First-principles data

Crystal & Space group & Theory & Remark & Energy of mixing from NiAl and RhAl in the Pm-3m structure [meV/atom] \\
\hline
NiRh3Al4 & Im-3m & LDA (VWN) & doubtful: it includes the strain energy of another functional's geometry & 37.53 \\